Computed values

GaAl3P4 (P-43m), Li on Ga's site, an ordered alloy
functional: r2SCAN
net atomic charge of Li from Bader analysis, defect charge state +4: 0.86 e
net atomic charge of Li from Bader analysis, defect charge state -2: 0.85 e